First-principles data

LAK on r2SCAN geometries gives a Ga atom (bonded to 4 O; 3.57 Å from the defect) at an O vacancy (charge 0; the missing O was bonded to 1 Ga and 2 Zn; nearest metals Ga at 1.5 Å, Zn at 1.5 Å, Zn at 2.2 Å, Ga at 3.2 Å and Ga at 3.6 Å) in a-InGaZnO<sub>4</sub> (remark: such values missed their lab check; a learned potential made the glass) a C_Q(⁷¹Ga) of 21.0 MHz.